r2SCAN+SOC gives orthorhombic titanium vanadium germanide TiVGe4 [F222] a volume per atom of 15.1 Å3/atom.
optB88-vdW predicts that tetragonal magnesium ruthenium germanide MgRu2Ge2 [I4/mmm] has a volume per atom of 17.7 Å3/atom.
DFT-PBEsol predicts that CaMgPb [P4/nmm] (at 2 GPa) has a volume per atom of 26.4 Å3/atom.
DFT-r2SCAN gives Sc5AlN6 [P2/m] a volume per atom of 10.9 Å3/atom.
DFT-r2SCAN gives tetragonal potassium lithium zinc selenide KLiZnSe2 [I-4m2] a volume per atom of 23.2 Å3/atom.
r2SCAN+D3(BJ) gives monoclinic Mg2Hf2AsP3 [Pm] a volume per atom of 18.8 Å3/atom.
r2SCAN+D3(BJ) predicts that CaBi2O4 [C2/m] has a volume per atom of 16.8 Å3/atom.
DFT-PBEsol predicts that TiZrC [P3m1] has a volume per atom of 14.9 Å3/atom.